Relaxed structures from a DFT study of the reaction C8H18O3P* + H2 → OctPO3H2 + H* at a full inhibitor layer of octylphosphonic acid (bound by OctPO3H2 + NH2* → PC8H18O3* + NH3; 4.3 per nm²) on amorphous Si3N4 with 4.3 NH2 and 4.3 NH per nm²

They can include metastable forms and reference structures, such as a clean host or a free molecule. Learned potentials proposed many of the starting structures, and made any amorphous part.

A slab (C32H91N41O12P4Si31), relaxed in r2SCAN+rVV10 with the first 39 atoms held:
211
Lattice="10.7284 0 0 0.5929 10.8538 0 0 0 35" pbc="T T F"
H 2.188 4.547 6
H 5.754 2.33 6.18
H 10.494 4.261 6.169
H 3.997 7.335 6.398
H 6.981 8.052 6.418
H 3.483 2.948 6.589
H 6.258 10.457 6.727
H 5.228 4.859 6.786
Si 1.007 4.577 6.898
H 1.956 8.568 7.009
H 10.335 1.802 7.178
N 3.734 6.919 7.282
Si 5.192 1.868 7.478
N 3.711 2.662 7.536
N 8.811 6.255 7.483
H 2.967 10.382 7.474
N 5.474 0.144 7.553
H 8.732 0.884 7.606
H 11.187 8.916 7.608
N 0.959 6.191 7.706
Si 7.428 7.49 7.714
N 8.138 0.096 7.828
Si 4.791 5.75 7.882
Si 2.231 7.385 7.867
N 10.335 8.554 8.019
N 1.193 3.546 8.275
Si 10.277 6.88 8.401
N 3.258 10.443 8.433
Si 10.619 2.415 8.501
N 6.178 6.616 8.522
Si 6.697 0.455 8.707
N 6.376 2.136 8.839
Si 2.889 3.427 8.774
Si 9.291 9.658 8.783
Si 8.696 4.95 8.914
N 7.897 8.588 8.904
N 9.094 3.269 8.985
N 3.942 4.813 9.137
N 2.371 7.853 9.543
Si 2.26 0.79 9.622
N 0.539 1.144 9.562
Si 3.486 9.256 9.627
N 9.795 5.964 9.798
Si 7.481 3.039 9.859
N 7.273 4.748 9.886
N 3.076 2.257 9.996
N 4.978 8.644 10.031
Si 6.636 8.92 10.03
Si 6.419 6.203 10.212
N 7.096 10.532 10.331
N 9.627 10.551 10.31
Si 3.94 5.068 10.83
N 3.395 10.534 10.817
Si 10.495 0.315 10.893
Si 1.976 7.037 11.076
N 7.024 7.595 11.081
N 2.295 5.325 11.229
N 5.004 6.283 11.217
N 7.751 2.532 11.519
Si 10.013 5.768 11.472
Si 8.403 10.355 11.508
Si 3.653 2.449 11.624
Si 4.724 7.926 11.639
N 0.92 9.714 11.609
N 4.649 3.786 11.664
N 0.39 7.068 11.732
N 10.52 4.154 11.885
N 4.743 1.242 12.147
N 3.026 7.973 12.122
N 10.464 1.391 12.273
Si 9.42 2.793 12.304
Si 10.595 8.574 12.329
N 8.943 8.869 12.335
Si 4.387 10.701 12.265
Si 1.464 4.272 12.36
Si 6.423 1.745 12.589
N 2.189 2.709 12.56
H 4.752 4.141 12.632
N 8.723 6.077 12.553
Si 7.868 7.538 12.55
N 5.255 9.257 12.641
Si 2.176 9.374 12.716
N 7.383 0.384 12.881
Si 1.272 1.403 13.225
H 8.498 5.406 13.276
N 2.9 10.822 13.275
H 5.543 9.201 13.614
O 9.061 3.15 13.847
O 1.607 5.065 13.826
H 7.05 7.607 13.777
H 7.875 10.761 13.773
N 0.883 8.686 13.85
O 6.111 2.523 14.027
O 4.183 5.072 14.041
H 1.093 7.793 14.289
H 0.643 9.383 14.636
H 6.73 4.169 14.71
O 0.81 1.661 14.784
P 2.899 5.115 14.787
O 3.778 1.926 14.965
H 3.041 7.441 15.029
O 7.509 4.619 15.093
O 5.681 0.273 15.18
P 5.276 1.701 15.219
P 8.721 3.602 15.317
H 10.012 5.614 15.305
H 3.171 3.073 15.467
H 2.97 0.778 15.698
C 2.76 6.636 15.716
O 2.699 3.967 15.813
H 10.936 4.213 15.84
C 9.972 4.719 15.933
O 11.231 10.358 15.855
P 0.834 0.653 16.04
H 1.735 6.803 16.057
O 2.32 0.184 16.19
O 8.507 2.441 16.187
H 5.428 3.695 16.448
H 4.718 6.328 16.573
C 5.624 2.646 16.702
H 6.68 2.548 16.936
C 3.72 6.634 16.91
H 4.157 8.746 16.878
H 1.009 2.649 17.195
C 0.494 1.711 17.434
H 10.151 1.914 17.447
C 9.693 5.072 17.403
H 8.735 5.597 17.486
H 10.85 6.888 17.498
H 3.7 2.198 17.603
H 3.388 5.876 17.627
C 3.803 7.992 17.589
H 1.038 5.419 17.819
C 4.752 2.255 17.897
H 2.797 8.313 17.887
H 9.59 4.145 17.975
C 10.807 5.917 18.008
H 5.037 1.258 18.247
H 5.735 7.714 18.491
H 4.648 4.266 18.635
H 2.025 0.789 18.65
C 1.016 1.195 18.776
C 4.716 7.971 18.807
H 4.973 10.1 18.848
H 7.052 3.407 18.927
C 4.893 3.271 19.029
H 0.39 0.376 19.143
H 1.547 3.197 19.299
C 10.667 6.155 19.506
H 4.4 7.172 19.492
H 1.073 7.982 19.565
C 4.733 9.296 19.554
C 6.267 3.319 19.686
H 9.707 6.643 19.719
C 1.07 2.336 19.788
H 4.145 3.058 19.801
H 2.035 6.533 19.781
H 3.724 9.511 19.926
H 10.783 2.661 20.049
H 10.644 5.19 20.027
H 6.406 5.422 20.118
C 1.08 7.001 20.057
H 6.452 2.37 20.206
H 6.74 9.22 20.323
H 2.82 1.561 20.737
C 6.394 4.474 20.672
C 5.719 9.326 20.714
H 5.102 0.613 20.877
H 8.519 4.24 20.932
C 1.868 2.011 21.042
H 2.451 4.069 21.223
H 5.5 4.512 21.31
H 5.552 8.456 21.363
C 5.622 10.599 21.544
H 1.355 1.25 21.642
C 7.628 4.383 21.557
C 1.044 7.195 21.567
H 2.088 9.072 21.603
H 3.131 7.672 21.747
H 8.031 6.478 21.812
C 2.156 3.247 21.889
H 10.805 7.621 21.861
H 4.626 10.653 21.999
H 1.108 6.217 22.06
C 2.169 8.086 22.076
H 7.552 3.485 22.184
H 7.689 10.702 22.186
H 4.168 2.698 22.39
H 1.239 3.582 22.391
C 7.829 5.605 22.444
C 6.689 10.695 22.625
C 3.264 3.039 22.913
H 9.891 5.163 22.941
H 3.792 5.119 23.001
H 6.895 5.825 22.974
H 5.986 0.749 23.222
H 6.634 9.84 23.305
C 8.957 5.418 23.449
H 2.993 2.231 23.603
C 2.169 8.242 23.59
C 3.592 4.3 23.703
H 1.227 8.671 23.939
H 2.979 8.893 23.927
H 9.136 6.32 24.037
H 5.679 3.844 24.063
H 8.727 4.605 24.143
H 2.293 7.274 24.082
H 2.712 4.605 24.28
C 4.786 4.119 24.631
H 5.012 5.032 25.184
H 4.601 3.324 25.358
